In2AlP3 (100) in I-4m2, 8.1 Å film by SevenNet-0 (machine-learned potential) -> specific surface energy 0.6 J/m2
ilmenite-type ZnSnO3 in R-3, (0001) surface, 4.8 Å film by PBE -> specific surface energy 0.3 J/m2
TiW2 in Fmmm, (100) surface, 7.9 Å film by PBE -> specific surface energy 3.0 J/m2
fcc Co (001), 19.1 Å film by r²SCAN (remark: doubtful: it includes the strain energy of another functional's geometry) -> specific surface energy 2.5 J/m2; vs observed: Co (Fm-3m): mean surface energy = 2.282 J/m² (high temperature, near melting point)
L11 CoPt (11-20), 4.1 Å film by PBE -> specific surface energy 2.0 J/m2
InGaAlAs3 in Imm2, (010) surface, 6.2 Å film by PBE -> specific surface energy 0.6 J/m2
ordered W0.5Mo0.5Si2 (110) in Cmme, 7.8 Å film by PET-MAD-S 1.6 (machine-learned potential) -> specific surface energy 2.5 J/m2
AlBNP (11-20) in P3m1, 6.3 Å film by PBEsol (remark: doubtful: it includes the strain energy of another functional's geometry) -> specific surface energy 1.4 J/m2
MnP (001) in Pnma, 8.7 Å film by PET-MAD-S 1.6 (machine-learned potential) -> specific surface energy 2.6 J/m2
Co2HfSi2 (100) in I4/mmm, 9.3 Å film by PET-MAD-S 1.6 (machine-learned potential) -> specific surface energy 2.9 J/m2
Sc (111) in Fm-3m, 8.1 Å film by PBE -> specific surface energy 1.2 J/m2
K4ZnCSe (11-20) in R3m, 13.8 Å film by MACE-MPA-0 (machine-learned potential) -> specific surface energy 0.2 J/m2
HfNi3 (0001) in R-3m, 19.0 Å film by PBEsol -> specific surface energy 2.4 J/m2
InGaAlSb3 (100) in Imm2, 6.7 Å film by PBEsol -> specific surface energy 0.5 J/m2
L12 TiNi3 (111) in Pm-3m, 4.1 Å film by MACE-MPA-0 (machine-learned potential) -> specific surface energy 1.8 J/m2
Hf2NbN3 (001) in Immm, 14.2 Å film by PBEsol -> specific surface energy 3.0 J/m2
PbGe2C in P-6m2, (11-20) surface, 7.9 Å film by PBE -> specific surface energy 0.5 J/m2
ordered Ta0.2Nb0.8Ru (100) in C2/m, 13.2 Å film by r²SCAN -> specific surface energy 2.5 J/m2
β-tin Si (110) in I41/amd, 16.9 Å film by WC (remark: doubtful: it includes the strain energy of another functional's geometry) -> specific surface energy 1.3 J/m2; vs observed: Si (Fd-3m): surface energy = 1.81 J/m² (single crystal, (110) face, double cantilever beam)
tetragonal BaFe2As2 in I4/mmm, (100) surface, 7.9 Å film by PBE (remark: doubtful) -> specific surface energy 1.1 J/m2
Hf2Ti2C3N (11-20) in R-3m, 7.9 Å film by PET-OMAD-S (machine-learned potential) -> specific surface energy 3.4 J/m2
Hg (001) in Im-3m, 3.8 Å film by r2SCAN+D3(BJ) (remark: doubtful: it includes the strain energy of another functional's geometry) -> specific surface energy 0.3 J/m2
high-temperature LaBO3 (010), 10.3 Å film by PBE -> specific surface energy 1.0 J/m2
zinc-blende CuCl (110) in F-43m, 9.6 Å film by PET-MAD-S 1.6 (machine-learned potential) (remark: doubtful: the cells may differ in a second way, such as a distortion that only some of them made, so their differences needn't come from the stated change) -> specific surface energy 0.1 J/m2